Computed values

α-quartz SiO2(0001) with 9.7 F per nm², intact adsorbed MeOH, surface coverage 0.70 nm⁻² | r2SCAN on r2SCAN+rVV10 geometries | shift of the vacuum level by the adsorbate (relative to the adsorbate-free surface) -0.67 eV
Ge-substituted BP (F-43m, 1.56% Ge occupancy on the P site, 6.7×10²⁰ cm⁻³), periodically repeated neutral dopants, lattice constants fixed at the undoped r2SCAN values, no SOC | r2SCAN (remark: not checked against measurements) | shift of the valence band edge on doping (aligned at the host's cores) 0.132 eV | spectral weight kept by the valence band edge 90 % | share of the valence band edge on Ge 4.5 % | shift of the conduction band edge on doping (aligned at the host's cores) 0.038 eV | spectral weight kept by the conduction band edge 99 % | share of the conduction band edge on Ge 0.5 %
amorphous HfAl2O5, one Ne atom, at one cell's lowest site, centred 2.37 Å from the nearest atom of the undisturbed glass, closest contact Ne to O 2.45 Å, at rest | r2SCAN+rVV10 (remark: a learned potential made the glass) | Bader charge of Ne -0.06 e | largest displacement of an atom of the glass 0.15 Å | strain energy of the glass 0.08 eV
H abstraction from CH₃CH₂I* forming CH₂CH₂I* and H* on Ru(0001) functionalized with 2.5 acac per nm², 1.59 nm² cell, acac: acetylacetonate | harmonic transition-state theory on r2SCAN+rVV10//rev-vdW-DF2 (remark: the same calculation in rev-vdW-DF2 missed its lab check on clean surfaces' barriers; an adsorbed state may be short-lived; the barrier may be too high, as the path starts above the reactants' lowest state) | log10 of the backward rate constant in s⁻¹ (300 °C, per site at unit coverages) 2.4